{"compound": "Zn2GeSiAs4", "space_group": "I-42m", "method": "DFT (PBEsol)", "shear modulus (Hill average) [GPa]": 39.56, "Young's modulus (Hill average) [GPa]": 100.2, "elastic constant C11 [GPa]": 106.5, "elastic constant C12 [GPa]": 52.57, "elastic constant C13 [GPa]": 53.27, "elastic constant C33 [GPa]": 111.1}
{"compound": "intermetallic LaCa₄Mg", "space_group": "P4/mmm, No. 123", "method": "DFT (PBEsol)", "shear modulus (Hill average) [GPa]": 10.19, "Young's modulus (Hill average) [GPa]": 26.38, "elastic constant C11 [GPa]": 39.20, "elastic constant C12 [GPa]": 6.59, "elastic constant C13 [GPa]": 18.46, "elastic constant C33 [GPa]": 27.30}
{"compound": "MgPb₄SeTe₄", "space_group": "C2/m, No. 12", "method": "PET-OMAD-S (machine-learned potential)", "shear modulus (Hill average) [GPa]": 21.15, "Young's modulus (Hill average) [GPa]": 54.48, "highest zone-centre vibration of the computed cell [cm⁻¹]": 176.8, "Poisson's ratio (Hill average)": 0.288, "longitudinal speed of sound in a polycrystal [km/s]": 3.022, "transverse speed of sound in a polycrystal [km/s]": 1.649}
{"compound": "rubidium scandium magnesium bromide (RbScMgBr₆)", "space_group": "P312, No. 149", "method": "MACE-MPA-0 (machine-learned potential)", "shear modulus (Hill average) [GPa]": 5.10, "Young's modulus (Hill average) [GPa]": 13.23, "elastic constant C11 [GPa]": 27.23, "elastic constant C12 [GPa]": 10.18, "elastic constant C13 [GPa]": 6.26, "elastic constant C33 [GPa]": 10.62}
{"compound": "C₅PbSi₄", "space_group": "R3m, No. 160", "method": "DFT (PBEsol)", "shear modulus (Hill average) [GPa]": 132.5, "Young's modulus (Hill average) [GPa]": 321.1, "elastic constant C11 [GPa]": 385.3, "elastic constant C12 [GPa]": 93.61, "elastic constant C13 [GPa]": 65.43, "elastic constant C33 [GPa]": 456.0}
{"compound": "Y3AgAl3Si2", "space_group": "P-62m", "method": "PET-OMat-S (machine-learned potential)", "shear modulus (Hill average) [GPa]": 49.87, "Young's modulus (Hill average) [GPa]": 125.7, "elastic constant C11 [GPa]": 136.7, "elastic constant C12 [GPa]": 63.74, "elastic constant C13 [GPa]": 56.28, "elastic constant C33 [GPa]": 161.1}
{"compound": "tungsten arsenide (WAs₂)", "space_group": "P6̄m2, No. 187", "method": "hybrid DFT (HSE06)", "shear modulus (Hill average) [GPa]": 67.00, "Young's modulus (Hill average) [GPa]": 171.1, "elastic constant C11 [GPa]": 179.9, "elastic constant C12 [GPa]": 68.81, "elastic constant C13 [GPa]": 90.60, "elastic constant C33 [GPa]": 357.9}
{"compound": "AlAsBi₃In₃", "space_group": "Pmm2, No. 25", "method": "SevenNet-l3i5 (machine-learned potential)", "shear modulus (Hill average) [GPa]": 12.02, "Young's modulus (Hill average) [GPa]": 32.86, "highest zone-centre vibration of the computed cell [cm⁻¹]": 259.4, "energy of mixing from Al4AsBi3 and In4AsBi3 in the Pmm2 structure [meV/atom]": -3.479, "Poisson's ratio (Hill average)": 0.366, "longitudinal speed of sound in a polycrystal [km/s]": 3.022}
{"compound": "cadmium mercury zinc telluride (CdHgZn₂Te₄)", "space_group": "Amm2, No. 38", "method": "PET-OMat-S (machine-learned potential)", "shear modulus (Hill average) [GPa]": 17.02, "Young's modulus (Hill average) [GPa]": 44.39, "Poisson's ratio (Hill average)": 0.304, "longitudinal speed of sound in a polycrystal [km/s]": 3.171, "transverse speed of sound in a polycrystal [km/s]": 1.682, "elastic Debye temperature [K]": 174.6}
{"compound": "AsIn₇P₂Sb₄", "space_group": "R3m, No. 160", "method": "PET-OMAD-S (machine-learned potential)", "shear modulus (Hill average) [GPa]": 20.79, "Young's modulus (Hill average) [GPa]": 54.28, "elastic constant C11 [GPa]": 78.64, "elastic constant C12 [GPa]": 31.65, "elastic constant C13 [GPa]": 27.89, "elastic constant C33 [GPa]": 86.76}
{"compound": "Hg₄SSe₂Te", "space_group": "Pm, No. 6", "method": "PET-OMat-S (machine-learned potential)", "shear modulus (Hill average) [GPa]": 13.07, "Young's modulus (Hill average) [GPa]": 35.37, "Poisson's ratio (Hill average)": 0.353, "longitudinal speed of sound in a polycrystal [km/s]": 2.787, "transverse speed of sound in a polycrystal [km/s]": 1.327, "elastic Debye temperature [K]": 141.0}
{"compound": "lanthanum nickel nitride (La₂NiN₂)", "space_group": "I4/mmm, No. 139", "method": "hybrid DFT (HSE06)", "shear modulus (Hill average) [GPa]": 56.55, "Young's modulus (Hill average) [GPa]": 145.9, "elastic constant C11 [GPa]": 208.0, "elastic constant C12 [GPa]": 67.36, "elastic constant C13 [GPa]": 61.37, "elastic constant C33 [GPa]": 249.0}
{"compound": "Mg2Ge2P3As", "space_group": "C2", "method": "SevenNet-l3i5+D3(BJ) (machine-learned potential)", "shear modulus (Hill average) [GPa]": 23.06, "Young's modulus (Hill average) [GPa]": 62.28, "highest zone-centre vibration of the computed cell [cm⁻¹]": 370.3, "Poisson's ratio (Hill average)": 0.351, "longitudinal speed of sound in a polycrystal [km/s]": 5.472, "transverse speed of sound in a polycrystal [km/s]": 2.625}
{"compound": "AlAsIn₂Sb₄", "space_group": "Pm, No. 6", "method": "PET-MAD-S 1.6 (machine-learned potential)", "shear modulus (Hill average) [GPa]": 7.13, "Young's modulus (Hill average) [GPa]": 20.19, "Poisson's ratio (Hill average)": 0.416, "longitudinal speed of sound in a polycrystal [km/s]": 3.104, "transverse speed of sound in a polycrystal [km/s]": 1.179, "elastic Debye temperature [K]": 124.0}
{"compound": "Ta2W4Nb", "space_group": "R-3m", "method": "PET-OMat-S (machine-learned potential)", "shear modulus (Hill average) [GPa]": 80.52, "Young's modulus (Hill average) [GPa]": 217.5, "elastic constant C11 [GPa]": 345.3, "elastic constant C12 [GPa]": 189.1, "elastic constant C13 [GPa]": 193.1, "elastic constant C33 [GPa]": 345.5}
{"compound": "As₄CaLa₂Pd₄Sr", "space_group": "C2/m, No. 12", "method": "PET-OMat-S (machine-learned potential)", "shear modulus (Hill average) [GPa]": 26.52, "Young's modulus (Hill average) [GPa]": 71.03, "highest zone-centre vibration of the computed cell [cm⁻¹]": 213.7, "energy of mixing from SrLaPd2As2 and CaLaPd2As2 in the P-3m1 structure [meV/atom]": 4.312, "Poisson's ratio (Hill average)": 0.339, "longitudinal speed of sound in a polycrystal [km/s]": 3.999}
{"compound": "calcium tungsten sulfide (CaWS₄)", "space_group": "I4₁/a, No. 88", "method": "PET-MAD-S 1.6 (machine-learned potential)", "shear modulus (Hill average) [GPa]": 17.03, "Young's modulus (Hill average) [GPa]": 45.23, "elastic constant C11 [GPa]": 74.33, "elastic constant C12 [GPa]": 32.96, "elastic constant C13 [GPa]": 32.10, "elastic constant C33 [GPa]": 56.06}
{"compound": "ordered Sc₀.₅In₀.₅N", "space_group": "P2/m, No. 10", "method": "PET-OMat-S (machine-learned potential)", "shear modulus (Hill average) [GPa]": 100.4, "Young's modulus (Hill average) [GPa]": 253.5, "Poisson's ratio (Hill average)": 0.262, "longitudinal speed of sound in a polycrystal [km/s]": 7.006, "transverse speed of sound in a polycrystal [km/s]": 3.979, "elastic Debye temperature [K]": 570.7}
{"compound": "CaF₆Ge", "space_group": "Fm3̄m, No. 225", "method": "vdW-DF2", "shear modulus (Hill average) [GPa]": 25.10, "Young's modulus (Hill average) [GPa]": 66.07, "energy relative to the R-3 structure [meV/atom]": 12.70, "Poisson's ratio (Hill average)": 0.316}
{"compound": "intermetallic ZrAu₂", "space_group": "I4/mmm, No. 139", "method": "PET-OMAD-S (machine-learned potential)", "shear modulus (Hill average) [GPa]": 38.93, "Young's modulus (Hill average) [GPa]": 107.6, "elastic constant C11 [GPa]": 166.3, "elastic constant C12 [GPa]": 157.1, "elastic constant C13 [GPa]": 117.5, "elastic constant C33 [GPa]": 267.0}
{"compound": "CsLiSe", "space_group": "P-6m2", "method": "PET-OMAD-S (machine-learned potential)", "shear modulus (Hill average) [GPa]": 12.87, "Young's modulus (Hill average) [GPa]": 32.21, "elastic constant C11 [GPa]": 40.93, "elastic constant C12 [GPa]": 15.72, "elastic constant C13 [GPa]": 10.08, "elastic constant C33 [GPa]": 41.16}
{"compound": "Cd₂Hg₂SSe₃", "space_group": "Pm, No. 6", "method": "PET-MAD-S 1.6 (machine-learned potential)", "shear modulus (Hill average) [GPa]": 13.57, "Young's modulus (Hill average) [GPa]": 37.29, "highest zone-centre vibration of the computed cell [cm⁻¹]": 256.1, "energy of mixing from Cd4SSe3 and Hg4SSe3 in the Pm structure [meV/atom]": 1.692, "Poisson's ratio (Hill average)": 0.373, "longitudinal speed of sound in a polycrystal [km/s]": 3.206}
{"compound": "ordered Ga₀.₅In₀.₅S", "space_group": "R3m, No. 160", "method": "DFT (PBEsol)", "remark": "doubtful: it relaxed to a cell whose proportions differ from the given one's by over 8%", "shear modulus (Hill average) [GPa]": 28.48, "Young's modulus (Hill average) [GPa]": 73.51, "elastic constant C11 [GPa]": 102.8, "elastic constant C12 [GPa]": 44.71, "elastic constant C13 [GPa]": 35.82, "elastic constant C33 [GPa]": 90.50}
{"compound": "RbVOBr3Cl", "space_group": "P1", "method": "DFT (PBEsol)", "shear modulus (Hill average) [GPa]": 4.64, "Young's modulus (Hill average) [GPa]": 11.76, "highest zone-centre vibration of the computed cell [cm⁻¹]": 1026, "energy of mixing from RbVOBr4 and RbVOCl4 in the C2 structure [meV/atom]": -0.741, "Poisson's ratio (Hill average)": 0.266, "longitudinal speed of sound in a polycrystal [km/s]": 1.988}
{"compound": "ordered K₂S₀.₅Se₀.₅", "space_group": "C2/m, No. 12", "method": "r2SCAN+rVV10", "shear modulus (Hill average) [GPa]": 8.37, "Young's modulus (Hill average) [GPa]": 22.37, "Poisson's ratio (Hill average)": 0.337, "longitudinal speed of sound in a polycrystal [km/s]": 3.667, "transverse speed of sound in a polycrystal [km/s]": 1.820}
{"compound": "ytterbium silver ruthenium silicide (Yb₂Ag₃RuSi₄)", "space_group": "C222, No. 21", "method": "PET-OMat-S (machine-learned potential)", "shear modulus (Hill average) [GPa]": 56.41, "Young's modulus (Hill average) [GPa]": 145.9, "highest zone-centre vibration of the computed cell [cm⁻¹]": 495.9, "energy of mixing from YbRu2Si2 and YbAg2Si2 in the I4/mmm structure [meV/atom]": 35.57, "Poisson's ratio (Hill average)": 0.293, "longitudinal speed of sound in a polycrystal [km/s]": 4.804}
{"compound": "TiIrGa5", "space_group": "P4/mmm", "method": "PET-OMat-S (machine-learned potential)", "shear modulus (Hill average) [GPa]": 37.72, "Young's modulus (Hill average) [GPa]": 100.9, "elastic constant C11 [GPa]": 166.4, "elastic constant C12 [GPa]": 58.78, "elastic constant C13 [GPa]": 80.75, "elastic constant C33 [GPa]": 159.8}
{"compound": "TaNbAs2", "space_group": "Pc", "method": "PET-OMAD-S (machine-learned potential)", "shear modulus (Hill average) [GPa]": 82.69, "Young's modulus (Hill average) [GPa]": 212.8, "highest zone-centre vibration of the computed cell [cm⁻¹]": 285.5, "energy of mixing from NbAs and TaAs in the I41md structure [meV/atom]": -2.143, "Poisson's ratio (Hill average)": 0.287, "longitudinal speed of sound in a polycrystal [km/s]": 5.194}
{"compound": "Cs3ClI2", "space_group": "P-3m1", "method": "MACE-MPA-0 (machine-learned potential)", "shear modulus (Hill average) [GPa]": 3.78, "Young's modulus (Hill average) [GPa]": 9.81, "elastic constant C11 [GPa]": 14.15, "elastic constant C12 [GPa]": 5.89, "elastic constant C13 [GPa]": 6.02, "elastic constant C33 [GPa]": 10.13}
{"compound": "AsBa₂O₆Sc", "space_group": "Fm3̄m, No. 225", "method": "SevenNet-0 (machine-learned potential)", "shear modulus (Hill average) [GPa]": 84.52, "Young's modulus (Hill average) [GPa]": 211.7, "elastic constant C11 [GPa]": 232.5, "elastic constant C12 [GPa]": 97.49, "elastic constant C44 [GPa]": 98.24, "Poisson's ratio (Hill average)": 0.252}
{"compound": "KNa3S2", "space_group": "P-4m2", "method": "DFT (PBEsol)", "shear modulus (Hill average) [GPa]": 11.07, "Young's modulus (Hill average) [GPa]": 29.09, "elastic constant C11 [GPa]": 43.70, "elastic constant C12 [GPa]": 19.57, "elastic constant C13 [GPa]": 15.03}
{"compound": "potassium zirconium fluoride (K₂ZrF₆)", "space_group": "P3̄1m, No. 162", "method": "SevenNet-l3i5 (machine-learned potential)", "shear modulus (Hill average) [GPa]": 12.41, "Young's modulus (Hill average) [GPa]": 32.69, "elastic constant C11 [GPa]": 44.30, "elastic constant C12 [GPa]": 21.37, "elastic constant C13 [GPa]": 23.84, "elastic constant C33 [GPa]": 40.50}